Computed values

| compound | symmetry | system | method | work function [eV] |
|---|---|---|---|---|
| TaNbC₂ (11-20) | P-6m2, No. 187 | film thickness 7.4 Å | GGA-PBE | 4.06 |
| FeB-type TiSi (001) | Pnma, No. 62 | film thickness 5.0 Å | GGA-PBEsol | 4.36 |
| ZrSnS4 | - | Ga substituting for Sn in a sheet, 16.7% Ga | GGA-PBE | 6.71 |
| CuZnSSe (11-20) | P3m1, No. 156 | film thickness 5.7 Å | GGA-PBE | 5.63 |
| Fe₅Ni (010) | Cmmm, No. 65 | film thickness 7.8 Å | GGA-PBEsol | 4.97 |
| PtNiCu₂ (110) | Pmm2, No. 25 | film thickness 8.5 Å | GGA-PBEsol | 5.29 |
| FeS | - | 2D sheet | GGA-PBE | 4.91 |
| Pt₂InAs (100) | Pmn2₁, No. 31 | film thickness 5.6 Å | GGA-PBE | 4.67 |